HSE03 run on Sn3In5AuAg3 in Cm finished: density of states within about 0.4 eV of the Fermi energy = 0.334 states/eV per atom
vdW-DF2 run on Al2InB5N8 in P3m1, at the lattice parameters of GaAl2B5N8 finished: density of states within about 0.4 eV of the Fermi energy = 0.256 states/eV per atom